{"formula": "Cs2LiPuI6", "sg": "C2/m", "xc": "r2SCAN+rVV10", "magnetization M [μB per atom]": 0.00}
{"formula": "rhombohedral Sc4Rh2PtSn", "sg": "No. 166", "xc": "DFT-r2SCAN", "Fermi-level DOS including spin-orbit effects [per eV per atom]": 0.40}
{"formula": "triclinic NiTe4O12", "sg": "No. 1", "xc": "r2SCAN+U", "effective mass m_n* for electrons 3° away from [011] [mₑ]": 0.49, "effective mass m_n* for electrons 22° away from [01−1] [mₑ]": 1.3, "m_e* at 9° from a [mₑ]": 1.8}
{"formula": "rhombohedral K3Tl3PbO8", "sg": "No. 166", "xc": "DFT-r2SCAN", "E(VB) − E(VB−1) [eV]": 0.00}